DFT results

bare C54-TiSi2(001), etch step CH3Cl(g) → CH3 (on 1 Ti) + Cl (on 1 Ti) (CH3Cl breaking its C-Cl bond), 1.57 nm^2 surface supercell by rev-vdW-DF2//r2SCAN+rVV10 (remark: not checked against measurements; the surface is metastable, as it has a lower form) -> reaction energy from the separated reactants to the product -2.44 eV